Calculated properties

Task: estimate the RPBE//r2SCAN+rVV10 result for the reaction H* + H* → H2(g) (recombinative desorption) at two top atoms that face each other across a trough (Ge-H and Ge-H) on H-covered Ge(110) (1.36 nm² cell) (remark: r2SCAN+rVV10 missed its lab check on barriers).
Answer: activation barrier 1.50 eV and reverse barrier (from the adsorbed products) 0.23 eV

Q: What does r2SCAN+rVV10 give for the reaction Al-O-H* + TiCl4 → Al-O-TiCl3* + HCl (next cycle's ligand exchange; following O-H* + AlMe3 → O-AlMe2* + CH4 and then O-AlMe2* + H2O → O-AlMe(OH)* + CH4 and then O-AlMe(OH)* + H2O → O-Al(OH)2* + CH4; the grafted Al is bonded to one O and one OH of the surface) on SiO2(101) (α-cristobalite, 4.9 single silanols/nm²) (simulation cell of area 1.63 nm²) (remark: this method missed its lab check on barriers; the starting surface has a lower form)?
A: The activation barrier (from the adsorbed state) is 0.75 eV, the transition-state energy (relative to the separated reactants) is -0.43 eV, the reverse barrier (from the adsorbed products) is 0.35 eV and the overall barrier (largest rise from any state to a later one, desorption included) is 0.75 eV.

Q: What does rev-vdW-DF2//r2SCAN+rVV10 give for the reaction Si-H* + AlMeCl2 → Si-AlCl2* + CH4 (ligand exchange on a hydrogen-ended surface) on Si(100)-(2×1), with one H on each dimer atom (1.18 nm² cell) (remark: not checked against measurements)?
A: The activation barrier (from the adsorbed state) is 1.29 eV, the transition-state energy (relative to the separated reactants) is 0.63 eV, the reverse barrier (from the adsorbed products) is 1.43 eV and the overall barrier (largest rise from any state to a later one, desorption included) is 1.29 eV.

Q: What does r2SCAN+rVV10 give for the etch step (*N)SiF3 + COF2(g) → *N(COF) + SiF4(g) (COF2 breaking the last Si-N back bond; once the site has reacted with 2 HF) on β-Si3N4(0001) with 6.0 F and 6.0 NH per nm² (1.50 nm² cell) (remark: this method missed its lab check on barriers)?
A: The activation barrier (from the adsorbed state) is 2.54 eV, the transition-state energy (relative to the separated reactants) is 2.12 eV, the reverse barrier (from the adsorbed products) is 3.36 eV and the overall barrier (largest rise from any state to a later one, desorption included) is 2.54 eV.